DFT-LDA gives tetragonal CdAg2SiS4 [I-42m] (remark: doubtful: it includes the strain energy of another functional's geometry) an E_f of -0.5 eV atom⁻¹.

HSE gives cubic AuIrV6 [Pm-3] an E_f of -0.3 eV atom⁻¹.

SCAN predicts that hexagonal AlCuCa [P-6m2] (remark: doubtful: it includes the strain energy of another functional's geometry) has an E_f of -0.2 eV atom⁻¹.

rev-vdW-DF2 predicts that β-MoGe2 [I4/mmm] has an E_f of -0.1 eV atom⁻¹.

RPA@r2SCAN predicts that tetragonal SnBaLi2O4 [I-42m] has an E_f of -2.3 eV atom⁻¹.

SevenNet-l3i5 (machine-learned potential) gives tetragonal LaPtGe2Al [I4mm] an E_f of -0.8 eV atom⁻¹.

PET-OMat-S (machine-learned potential) predicts that ZrCu2Si2 [I4/mmm] has an E_f of -0.5 eV atom⁻¹.

r2SCAN+rVV10 predicts that rhombohedral BiCd2YO6 [R3] has an E_f of -1.9 eV atom⁻¹.

r²SCAN predicts that trigonal VTiTa3N5 [P3m1] has an E_f of -1.4 eV atom⁻¹.

SG4 gives tetragonal In3Pd2Au [P4/mmm] an E_f of -0.4 eV atom⁻¹.

DFT-LDA predicts that cubic AlLu3 [Pm-3m] has an E_f of -0.2 eV atom⁻¹.

r2SCAN+SOC gives InAl2GaBAs5 [Cm] an E_f of -0.3 eV atom⁻¹.

HSE gives hexagonal W3Nb3Ge2Si [P-62m] an E_f of -0.4 eV atom⁻¹.

GGA-PBEsol predicts that orthorhombic CuZnSc4Mg4 [Cmmm] (remark: doubtful: it relaxed to a cell whose proportions differ from the given one's by over 8%) has an E_f of -0.1 eV atom⁻¹.

DFT-LDA predicts that orthorhombic Cs2SiP2 [Ibam] has an E_f of -0.6 eV atom⁻¹.

DFT-LDA gives tetragonal AgLaF4 [P4/mmm] an E_f of -3.2 eV atom⁻¹.

GGA-PBEsol gives tetragonal AlHf4 [I4/m] an E_f of -0.1 eV atom⁻¹.

PET-MAD-S 1.6+D3(BJ) (machine-learned potential) predicts that trigonal Te4AsP3Cl4 [P3m1] (remark: doubtful: it relaxed to a cell whose proportions differ from the given one's by over 8%) has an E_f of -0.3 eV atom⁻¹.

SevenNet-0 (machine-learned potential) predicts that SrTiNb2O8 [C2/m] has an E_f of -2.8 eV atom⁻¹.

PET-OMat-S (machine-learned potential) gives orthorhombic ZnAu2Sr2Si5 [Amm2] an E_f of -0.4 eV atom⁻¹.

SevenNet-l3i5 (machine-learned potential) gives tetragonal Ag2KPSe4 [I-42m] an E_f of -0.4 eV atom⁻¹.

MACE-MPA-0 (machine-learned potential) predicts that rhombohedral CuIr3Y2 [R-3m] has an E_f of -0.7 eV atom⁻¹.

r²SCAN predicts that orthorhombic AlGe [Cmc21] has an E_f of 0.1 eV atom⁻¹.

rVV10 gives NbMo5Ir2 [P-4m2] (remark: doubtful: it includes the strain energy of another functional's geometry) an E_f of -0.1 eV atom⁻¹.

SCAN+rVV10 predicts that tetragonal HgLaSbO [P4/nmm] has an E_f of -1.8 eV atom⁻¹.

PET-OMat-S (machine-learned potential) gives HfTaCSb [P63mc] an E_f of -0.6 eV atom⁻¹.

GGA-PBEsol predicts that hexagonal Al3CuAgLa [P-6m2] has an E_f of -0.4 eV atom⁻¹.

GGA-PBEsol predicts that orthorhombic Nb2MgO5 [Cmcm] has an E_f of -2.6 eV atom⁻¹.

vdW-DF2 predicts that NbRuAl [Cmcm] (remark: doubtful: it includes the strain energy of another functional's geometry) has an E_f of -0.4 eV atom⁻¹.

GGA-PBEsol predicts that Ba2Al3GaO8 [P1] has an E_f of -2.9 eV atom⁻¹.

BEEF-vdW gives monoclinic CuAuRb2Se2 [C2/m] an E_f of -0.8 eV atom⁻¹.

vdW-DF3-opt1 predicts that Pb3GeSSe3 [Cm] (remark: doubtful: it includes the strain energy of another functional's geometry) has an E_f of -0.5 eV atom⁻¹.